Computed values

monoclinic Al4Ta2C5 (C2/m), neutral Al vacancy defect (VAl) (4-fold site), relative to the pure elements, supercell of 33 atoms
functional: mBEEF
remark: doubtful: it includes the strain energy of another functional's geometry
energy of formation: 4.70 eV

monoclinic ordered Co3Al3.5Ga0.5 (Pm)
functional: MACE-MPA-0 (machine-learned potential)
mixing energy relative to Co3Ga4 and Co3Al4 in the R-3m structure: -4.164 meV/atom

antiferrodistortive SrTiO3, Sr-site Bi (BiSr), 1-in-8 replacement
functional: r2SCAN
a: 5.513 angstrom
cell parameter along the c axis: 7.874 angstrom
doped-site bond distance d_avg, averaged over the 12 nearest neighbours: 2.727 angstrom
change in average atomic volume: -0.077 %

CaFAt, Ca-site Na (NaCa) in a sheet, 1-in-8 replacement
functional: r2SCAN
a: 4.028 angstrom
thickness d from the bottommost to the topmost atom: 6.184 angstrom
doped-site bond distance d_avg, averaged over the 4 nearest neighbours: 2.402 angstrom
ΔA_atom/A_atom: -1.834 %